Simulation summary

compound; system; method; internuclear distance of the scissile Si–Si bond to the leaving group [Å]; length of the new Si-F bond [Å]; angle subtended at the central atom by the added group and the leaving group [degrees]
second intermediate in the aqueous cleavage of the Si-Si bond of SiH2(OH)-Si(SiH3)2GeH3 (a cluster model of SiGe) by HF2⁻; "3 further explicit waters, etchant at 1 mol/L, associative path; at this point: adduct"; B3LYP-D4/C-PCM; 2.358; 1.734; 93